Computed values

* ZnSe, +3% strain along the [111] axis, no transverse cell relaxation: GGA-PBEsol energy relative to the unstrained cell 6.764 meV/atom, uniaxial stress, positive in tension 3.353 GPa
* Ba2ScO3F [P4/nmm], -2.4% axial strain in the [001] direction: PET-OMat-S (machine-learned potential) energy relative to the unstrained cell 2.777 meV/atom, uniaxial stress, positive in tension -2.203 GPa
* CdZn2S3 [I-4m2], +0.75% biaxial strain in the (001) plane: Stillinger-Weber (force field) energy relative to the unstrained cell 0.937 meV/atom, mean in-plane stress, positive in tension 0.932 GPa
* CaO, -0.8% (111) biaxial strain: r²SCAN energy relative to the unstrained cell 1.408 meV/atom, mean in-plane stress, positive in tension -2.062 GPa
* Cd3ZnS3Te [Pm], +0.5% biaxial strain in the (010) plane: Stillinger-Weber (force field) energy relative to the unstrained cell 0.501 meV/atom, mean in-plane stress, positive in tension 0.626 GPa
* BaScGeF [P4/nmm], -1% (110) biaxial strain: SevenNet-0 (machine-learned potential) energy relative to the unstrained cell 1.329 meV/atom, mean in-plane stress, positive in tension -0.848 GPa
* BeMgCd2Te4 [P-42m], +1.6% biaxial strain in the (001) plane, other dimensions held: PET-OMAD-S (machine-learned potential) energy relative to the unstrained cell 4.344 meV/atom, mean in-plane stress, positive in tension 1.389 GPa
* TaVCu6Zn4 [I4/mmm], under +1.2% shear between [110] and [001]: PET-OMAD-S (machine-learned potential) energy relative to the unstrained cell 0.575 meV/atom, shear stress 1.193 GPa
* ordered Sc0.25Ga0.5Al0.25N [P-42m], -0.8% (100) biaxial strain: GGA-PBEsol energy relative to the unstrained cell 1.077 meV/atom, mean in-plane stress, positive in tension -1.625 GPa
* MoSnO4 [P213], +3% biaxial (001) strain at constant perpendicular cell length: GGA-PBEsol energy relative to the unstrained cell 3.467 meV/atom, mean in-plane stress, positive in tension 0.972 GPa
* Cs4TlBr5 [I4], +1% biaxial (001) strain at constant perpendicular cell length: GGA-PBEsol energy relative to the unstrained cell 0.943 meV/atom, mean in-plane stress, positive in tension 0.330 GPa
* MgSc2GeO6 [P-3m1], +1.6% biaxial (0001) strain at constant perpendicular cell length: DFT-LDA energy relative to the unstrained cell 5.848 meV/atom, mean in-plane stress, positive in tension 4.991 GPa
* Na2NiZnO4 [P2/m], +2.4% axial strain in the [100] direction: HISS energy relative to the unstrained cell 3.808 meV/atom, uniaxial stress, positive in tension 5.104 GPa
* V3GaO8 [Cm], -1.2% axial strain in the [010] direction: SevenNet-l3i5 (machine-learned potential) energy relative to the unstrained cell 0.893 meV/atom, uniaxial stress, positive in tension -1.976 GPa
* CsCl-type KH [Pm-3m], +1.2% (001) biaxial strain: r²SCAN energy relative to the unstrained cell 0.916 meV/atom, mean in-plane stress, positive in tension 0.623 GPa
* InGa4AlSb6 [P3m1], -1.5% axial strain in the [11-20] direction: GGA-PBEsol energy relative to the unstrained cell 1.362 meV/atom, uniaxial stress, positive in tension -1.070 GPa